{"compound": "manganese thiochromite (MnCr₂S₄)", "space_group": "C2/m", "method": "r²SCAN", "RMS atomic displacement (Mn, a axis, 298 K) [angstrom]": 0.084, "root-mean-square displacement of manganese atoms along b at 298 K [angstrom]": 0.106, "Mn c-axis RMS displacement at 298 K [angstrom]": 0.106, "RMS atomic displacement (Cr, a axis, 298 K) [angstrom]": 0.078, "root-mean-square displacement of chromium atoms along b at 298 K [angstrom]": 0.073, "Cr c-axis RMS displacement at 298 K [angstrom]": 0.074}
{"compound": "Sn₂RhCa", "space_group": "Cmcm", "method": "PBEsol + SOC", "Eliashberg coupling constant λ": 0.28, "partial λ of the lowest three phonon branches relative to λ_tot [%]": 24, "superconducting Tc [K]": 0.00, "Tc (anisotropic) [K]": 0.00, "phonon-enhanced Sommerfeld coefficient [mJ/(K² mol of formula units)]": 4.5, "sum of the spin-up and spin-down DOS at the Fermi energy [per eV per atom]": 0.38}
{"compound": "IrPTe", "space_group": "P21/c", "system": "at 300 K", "method": "r²SCAN", "ω at 50% κph accumulation (100 nm grains) [cm⁻¹]": 100, "ω at 90% κph accumulation (100 nm grains) [cm⁻¹]": 145}
{"compound": "ScGeSe₃", "space_group": "Cmc2₁", "system": "conduction electrons", "method": "HSE06 + SOC", "Seebeck coefficient S at T = 600 K and doping concentration 1e+18 cm⁻³ [μV K⁻¹]": 4, "Seebeck coefficient S at T = 600 K and doping concentration 1e+19 cm⁻³ [μV K⁻¹]": 4, "Seebeck coefficient S at T = 600 K and doping concentration 1e+20 cm⁻³ [μV K⁻¹]": 4, "Seebeck coefficient S at T = 600 K and doping concentration 1e+21 cm⁻³ [μV K⁻¹]": 2}
{"compound": "GaAl2Sb3", "space_group": "Cc", "method": "HSE06 + SOC", "undoped electrical conductivity over relaxation time at 900 K [×10¹⁸ per Ω m s]": 0.0030}
{"compound": "zirconium orthogermanate (ZrGeO₄)", "space_group": "I4₁/amd", "method": "r²SCAN", "rms atomic displacement of zirconium per Cartesian direction at 298 K [angstrom]": 0.055, "rms atomic displacement of germanium per Cartesian direction at 298 K [angstrom]": 0.056, "rms atomic displacement of oxygen per Cartesian direction at 298 K [angstrom]": 0.081}
{"compound": "Ag2SiTe2Se", "space_group": "Cmc21", "method": "HSE06 + SOC", "Seebeck coefficient S (undoped, DOS scattering, 600 K) [μV K⁻¹]": -865, "Seebeck coefficient S (undoped, DOS scattering, 900 K) [μV K⁻¹]": -574}
{"compound": "PdLaSb₂", "space_group": "P4/nmm", "method": "r²SCAN", "plasma frequency ωp [eV]": 3.7, "r.m.s. band velocity at the Fermi level [×10⁶ m/s]": 0.43, "electron–phonon coupling-weighted log-average phonon energy ħω_log [meV]": 5.1, "α²F(ω)/ω-weighted RMS phonon energy [meV]": 8.2, "λ⟨ω²⟩ [meV²]": 110, "energy below which phonons contribute 50% of the EPC constant λ [meV]": 4.0}